{"formula": "CaAu3Al3", "sg": "P21/m, monoclinic", "xc": "r2SCAN meta-GGA", "mean Bader atomic volume of calcium [Å³]": 14.7, "mean Bader atomic volume of gold [Å³]": 31.8, "mean Bader atomic volume of aluminum [Å³]": 8.0}
{"formula": "BaZnSbF", "sg": "P4/nmm, tetragonal", "case": "Sb-121 Mossbauer data", "xc": "r2SCAN meta-GGA", "isomer shift (IS) at the Sb site relative to InSb [mm/s]": 0.94, "quadrupole coupling eQV_zz at the Sb site [mm/s]": 1.63, "Sb-site V_zz [×10²¹ V/m²]": -3.71, "(V_xx − V_yy)/V_zz at the Sb site": 0.00}
{"formula": "Rh2AuGe4", "sg": "R-3m, rhombohedral", "xc": "r2SCAN meta-GGA", "reflectance at 450 nm [%]": 54, "reflectance at 550 nm [%]": 51, "reflectance at 633 nm [%]": 52, "reflectance at 650 nm [%]": 53}
{"formula": "LaIr6Ge6", "sg": "P6/mmm, hexagonal", "xc": "r2SCAN meta-GGA", "ρλ figure of merit along the worst transport axis [×10⁻¹⁶ Ω m²]": 61.3}
{"formula": "Y6IrTe2", "sg": "P-62m, hexagonal", "xc": "r2SCAN+rVV10", "average Y Bader charge [e]": 1.17, "average Ir Bader charge [e]": -3.28, "average Te Bader charge [e]": -1.86}
{"formula": "HfIrCuSn", "sg": "F-43m, cubic", "xc": "r2SCAN meta-GGA", "average volume per atom [Å³/atom]": 17}
{"formula": "Ba3Pd2Ga2", "sg": "Immm", "xc": "r2SCAN meta-GGA", "shear modulus μ [GPa]": 8.0, "Young's modulus E [GPa]": 22.2, "Poisson's ratio σ": 0.39, "mass density [g/cm^3]": 6.04, "bulk modulus −V(∂P/∂V) [GPa]": 32.3, "universal anisotropy index (5G_V/G_R + K_V/K_R − 6)": 2.1}
{"formula": "Sc2Co2Ge", "sg": "C2/c, monoclinic", "xc": "r2SCAN meta-GGA", "3d orbital population per Sc atom (occupied states)": 1.9, "band center ε_3d − E_F of occupied Sc states [eV]": -1.98, "3d orbital population per Co atom (occupied states)": 7.9, "band center ε_3d − E_F of occupied Co states [eV]": -1.95, "4s orbital population per Ge atom (occupied states)": 1.4, "band center ε_4s − E_F of occupied Ge states [eV]": -9.33}
{"formula": "FeCo4Al", "sg": "C2/m, monoclinic", "xc": "r2SCAN meta-GGA", "d_NN(Co–Co) [Å]": 2.39, "nearest-neighbour Fe–Co distance [Å]": 2.45, "nearest-neighbour Co–Al distance [Å]": 2.49}
{"formula": "Rb2Li2NpTe4", "sg": "C2/m, monoclinic", "xc": "r2SCAN+rVV10", "average volume per atom [Å³/atom]": 33}
{"formula": "Rb2LiMnBr5", "sg": "Cmc21, orthorhombic", "xc": "r2SCAN+U+rVV10", "energy above the ground-state hull [meV/atom]": 21, "mass density [g/cm^3]": 3.78}
{"formula": "Rb6Mn3Br14", "sg": "P3, trigonal", "xc": "r2SCAN meta-GGA", "magnetic Curie temperature [K]": 13, "mean-field ordering temperature [K]": 17, "Curie–Weiss temperature [K]": 14, "magnon energy bandwidth [meV]": 4.6, "spin wave stiffness D [meV Å²]": 17, "exchange stiffness [pJ/m]": 0.11}